formula, space group, theory, remark, ΔH_mix relative to HfO₂ (P42/nmc) and SnO₂ (P42/nmc) [meV/atom]
HfSn₃O₈, #121, DFT (PBE), doubtful: the cell and its end members may not have kept one structure, -10.64